Computed values

N12 run on RhAu3Cu4 (C2/m), (100) facet, 6.0 Å thick (remark: doubtful) finished: density of states within about 0.2 eV of the Fermi level = 0.403 states/eV per atom
vdW-DF-cx run on CoNi (C2/m), (001) facet, 15.1 Å thick finished: density of states within about 0.2 eV of the Fermi level = 1.139 states/eV per atom, spin polarisation near the Fermi level = -72.92 %, largest spin moment on one atom = 1.711 μB
HSE03 run on Mg2FeGa3 (P63/mmc), (10-10) surface, 4.5 Å film finished: density of states within about 0.2 eV of the Fermi level = 0.320 states/eV per atom, largest spin moment on one atom = 3.010 μB
WC run on YNpSb2 (P4/mmm), (110) facet, 6.1 Å thick finished: density of states within about 0.2 eV of the Fermi level = 1.576 states/eV per atom, spin polarisation near the Fermi level = 95.97 %, largest spin moment on one atom = 3.709 μB
LDA run on V2W (P63/mmc), (10-10) facet, 8.5 Å thick finished: density of states within about 0.2 eV of the Fermi level = 1.000 states/eV per atom
optPBE-vdW run on Ir2Co (C2/m) finished: density of states within about 0.2 eV of the Fermi level = 1.230 states/eV per atom, spin polarisation near the Fermi level = -2.39 %, largest spin moment on one atom = 1.453 μB
BEEF-vdW run on Heusler ScNi2Ga, (110) facet, 6.3 Å thick finished: density of states within about 0.2 eV of the Fermi level = 0.722 states/eV per atom
LDA run on Au3Ag7 (C2/m), (100) facet, 14.4 Å thick finished: density of states within about 0.2 eV of the Fermi level = 0.302 states/eV per atom
r2SCAN-L run on CaIrGa3 (I4mm), (100) facet, 8.4 Å thick finished: density of states within about 0.2 eV of the Fermi level = 0.543 states/eV per atom
HSE06 run on ScGeSe3 (Cmc21), 2D sheet, thickness of 2 layers finished: density of states within about 0.2 eV of the Fermi level = 0.175 states/eV per atom
r²SCAN run on Ru4Pt3 (I4/mmm), (110) facet, 5.7 Å thick finished: density of states within about 0.2 eV of the Fermi level = 1.085 states/eV per atom
r²SCAN run on V4CrCo (P4/mmm), (110) surface, 8.2 Å film finished: density of states within about 0.2 eV of the Fermi level = 1.186 states/eV per atom
HSE06 run on IrCu (C2/m) finished: density of states within about 0.2 eV of the Fermi level = 0.674 states/eV per atom
rev-vdW-DF2 run on PuRh3 (Pm-3m), (111) facet, 11.4 Å thick finished: density of states within about 0.2 eV of the Fermi level = 4.484 states/eV per atom
MS1 run on MoCo2Al (P4/mmm), (110) surface, 5.7 Å film finished: density of states within about 0.2 eV of the Fermi level = 0.949 states/eV per atom
HSE06 run on Zr2CoGa (P21/m) finished: density of states within about 0.2 eV of the Fermi level = 0.497 states/eV per atom